Task: estimate the DFT (r2SCAN) result for Zr2TiSi6 (zirconium titanium silicide) (Cmcm).
Answer: net magnetic moment 0.00 μB/atom

Q: What does hybrid DFT (HSE06) give for Li3Bi (P63/m)?
A: The computed least direct gap is 0.48 eV.

Q: What does r2SCAN+U+rVV10 give for GaVCl3 (gallium vanadium chloride) (Cmcm)?
A: The computed least direct gap is 2.76 eV.

Task: estimate the r2SCAN+rVV10 result for PtSi2As2 (Cc).
Answer: density 7.24 g/cm³, energy above competing phases 19 meV/atom and cohesive energy 4.76 eV/atom

Q: What does r2SCAN+rVV10 give for CuNb2Se4 (copper niobium selenide) (P3m1)?
A: The density is 6.61 g/cm³, the energy above competing phases is 34 meV/atom, the cohesive energy is 4.92 eV/atom and the states at Fermi level is 0.42 per eV per atom.

Task: estimate the an optimally tuned hybrid (PBE-based) result for HfSnO4 (hafnium tin oxide) (P2/c).
Answer: tuned share of exact exchange at short range 26.4 % and spread of the Wannier function that it's tuned on 0.99 Å²

Q: What does DFT (PBE) give for intermetallic PdPb5Bi4 (I-4)?
A: The density is 10.36 g/cm³, the energy above competing phases is 26 meV/atom, the cohesive energy is 2.90 eV/atom and the states at Fermi level is 0.55 per eV per atom.

Task: estimate the r2SCAN+rVV10 result for TaMn4As4F (I-4).
Answer: spin polarisation of a current along its best direction 0.0 %, largest altermagnetic splitting 0.00 eV, mean altermagnetic splitting 0.000 eV and lead of the best altermagnetic order over the best other -8.8 meV per magnetic atom

Task: estimate the DFT (r2SCAN) result for intermetallic Ti5Al2 (Cmmm).
Answer: volume 16.9 Å³/atom

Q: What does DFT (r2SCAN) give for Zr5AgPb3 (P63/mcm)?
A: The largest atomic moment is 0.04 μB, the magnetisation is 0.02 T, the size of the spin polarisation at Fermi level is 0.0 % and the lead of parallel spins over the best other order is 0.0 meV per magnetic atom.

Q: What does r2SCAN+rVV10 give for Li4NbS2Cl3 (R-3m)?
A: The net magnetic moment is 0.00 μB/atom.

Task: estimate the DFT (r2SCAN) result for MnV2S4 (manganese vanadium sulfide) (C2/m) (remark: the magnetic order is undecided).
Answer: largest atomic moment 4.19 μB, magnetisation 0.00 T and lead of parallel spins over the best other order -55 meV per magnetic atom